formula; case; functional; remark; result
Al2O3/Ge(001) interface; "added N atom (bonded to 3 Ge at 1.89 to 2.00 Å; 1.1 Å into the Ge from the interface) at a Ge dangling bond (backed by three Ge) with N in place of the Ge (charge -1; spin moment 1 μB; 1.1 Å into the Ge from the interface) in a stack"; HSE06 ΔSCF; "atoms' shifts narrowly missed their lab check; one small model of the interface; the mean of any spin-split line"; Ge-VBM-referenced N 1s binding energy E_b with single-line calibration to experiment 396.34 eV
one Cd atom on a free-standing octahedral (1T) TiS2 monolayer missing one S atom from the upper face and a nearest S atom from the lower face; -; r2SCAN+rVV10; "not checked against measurements; the empty opening is metastable; assumes that the spin changes freely"; penetration barrier through the sheet from the landing site 1.85 eV